Calculated properties

DFT-HSE06 predicts that the double perovskite MgLa₂IrO₆ (010) surface (film 5.6 angstroms in thickness) has a VBM depth below vacuum of 5.2 eV.
DFT-HSE06 predicts that a Ni atom occupying a Ca lattice site in monocalcium aluminate in P2₁/m (1 in every 4 substituted) has a lattice constant a of 5.563 angstrom, a cell length b of 3.757 angstrom, a length of lattice vector c of 7.003 angstrom and a ΔV/V (per-atom volumes) of -0.928 %.
PET-OMat-S (machine-learned potential) predicts that As1 Be2 N3 in Cmc2₁ has a mean atomic volume of 9 Å³/atom.
DFT-HSE06 gives a neutral Cu-on-Pd antisite defect (6-fold site) in Cu1 Pd5 Se8 in I4̄m2 (28 atoms per supercell, pure elements as reference) (remark: doubtful: it includes the strain energy of another functional's geometry) an E_form of 1.0 eV.
r²SCAN+D3(BJ) gives the (100) surface of SrCuZn3 in Cmcm (6.0 Å film) a work function φ of 3.5 eV.
DFT-PBEsol gives As substituting for Nb (7-fold site) in Nb5Te4 in I4/m (1 in 15) a DOS near EF (about ±0.4 eV) of 0.617 states/eV per atom.
DFT (LDA) predicts that a neutral K vacancy (4-fold site) in K3TcC4N4O2 in P-1 (28-atom cell) has a net spin magnetisation per cell of 0.999 μB and a highest spin moment of any atom of 0.338 μB.
DFT-HSE06 gives a neutral Zn-on-Cu antisite defect in Cu1 Hf1 Zn1 in P6̄m2 (supercell of 36 atoms) a DOS near EF (about ±0.4 eV) of 0.596 states/eV per atom.